When A15 Mo3Pt (space group Pm-3n) (+2% biaxial strain in the (001) plane, other dimensions held) is calculated with MEAM (force field), the energy relative to the unstrained structure is 24.71 meV/atom and the average of the two in-plane principal stresses (tension taken as positive) is 12.24 GPa.
We ran PBEsol on Pt3Ir2Co5 (space group P3m1) (+2.25% biaxial strain in the (0001) plane) (remark: doubtful) and found that its energy relative to the unstrained structure is 19.43 meV/atom.
When hexagonal La2O3 (space group P-3m1) (+1.5% shear strain between [1-100] and [0001]) is calculated with PBEsol, the energy relative to the unstrained structure is 0.725 meV/atom and the shear stress σ_s is 0.972 GPa.
We ran SevenNet-0 (machine-learned potential) on MgCu4P2 (space group R-3m) (-2% uniaxial strain along [11-20]) and found that its energy relative to the unstrained structure is -0.131 meV/atom and its stress along the uniaxial loading direction (positive for tension) is 0.486 GPa.
When C8H10N2O6 (space group P1) (+2.4% uniaxial strain along [100]) is calculated with rVV10, the energy relative to the unstrained structure is 0.159 meV/atom and the stress along the uniaxial loading direction (positive for tension) is 0.379 GPa.
When Ag2PdO2 (space group Immm) (+1% biaxial strain in the (010) plane) is calculated with r2SCAN+rVV10, the energy relative to the unstrained structure is 1.249 meV/atom and the average of the two in-plane principal stresses (tension taken as positive) is 1.605 GPa.
We ran PET-MAD-S 1.6 (machine-learned potential) on OsBaGeO₆ (space group P312) (under +2.4% shear between [11̄00] and [112̄0]) and found that its energy relative to the unstrained structure is 0.906 meV/atom and its shear stress σ_s is 0.793 GPa.
When Ga₂CuPtSr (space group P4/nmm) (+1% biaxial strain parallel to (001)) is calculated with r2SCAN, the energy relative to the unstrained structure is 0.835 meV/atom and the average of the two in-plane principal stresses (tension taken as positive) is 0.626 GPa.
We ran MACE-MPA-0 (machine-learned potential) on RhSbS (space group Pmn21) (+1.5% uniaxial strain along [100]) and found that its energy relative to the unstrained structure is 1.593 meV/atom and its stress along the uniaxial loading direction (positive for tension) is 1.783 GPa.
We ran MACE-MPA-0 (machine-learned potential) on CuPt₃Ge₆ (space group R3̄m) (under uniaxial strain of +1% in the [0001] direction) and found that its energy relative to the unstrained structure is 0.721 meV/atom and its stress along the uniaxial loading direction (positive for tension) is 1.276 GPa.
We ran PET-MAD-S 1.6 (machine-learned potential) on RhRuZr₆ (space group I4/mmm) (-2.4% biaxial strain parallel to (001)) and found that its energy relative to the unstrained structure is 8.495 meV/atom and its average of the two in-plane principal stresses (tension taken as positive) is -2.584 GPa.
We ran PET-OMAD-S (machine-learned potential) on Mg₂PbCl₆ (space group P3̄1m) (under +2.25% shear between [11̄00] and [112̄0]) and found that its energy relative to the unstrained structure is 0.593 meV/atom and its shear stress σ_s is 0.341 GPa.
We ran PBEsol on CoCs₂SeSF (space group Cm) (uniaxial strain ∥ [112̄0]: +2%, transverse dimensions constant) and found that its energy relative to the unstrained structure is 2.520 meV/atom and its stress along the uniaxial loading direction (positive for tension) is 1.768 GPa.
When PdNiK₄S₄ (space group C2/m) (-3.6% biaxial strain parallel to (001)) is calculated with MACE-MPA-0+D3(BJ) (machine-learned potential), the energy relative to the unstrained structure is 10.88 meV/atom and the average of the two in-plane principal stresses (tension taken as positive) is -2.182 GPa.
When MnTe (space group P63/mmc) (-2% biaxial strain in the (0001) plane) is calculated with MACE-MPA-0 (machine-learned potential), the energy relative to the unstrained structure is 4.425 meV/atom and the average of the two in-plane principal stresses (tension taken as positive) is -1.490 GPa.
We ran PET-OMat-S (machine-learned potential) on ordered TiSi₀.₅Ge₀.₅ (space group Pmmm) (under +3% shear between [001] and [100]) and found that its energy relative to the unstrained structure is 1.982 meV/atom and its shear stress σ_s is 1.430 GPa.